First-principles data

HSE06 run on W₂UNa₂O₁₀ (P-1, no. 2) finished: calculated energy gap = 4.11 eV
HSE06 run on Sr6PuO8 (Fm-3m) finished: calculated energy gap = 3.63 eV
r2SCAN run on Ga₈Zn₅Mg (I-4, no. 82) finished: calculated energy gap = 0.00 eV
HSE06 run on KSeO2Cl (P21/m) finished: calculated energy gap = 2.97 eV
HSE06 run on lithium antimonate (LiSbO₃) (Pnna, no. 52) finished: calculated energy gap = 4.28 eV
HSE06 run on NiSeO3 (Pnma) finished: calculated energy gap = 4.43 eV
HSE06 run on La4CO2S (P2/m) finished: calculated energy gap = 0.00 eV
HSE06 run on Mo₂CrSe₂S₄ (R3m, no. 160) finished: calculated energy gap = 0.22 eV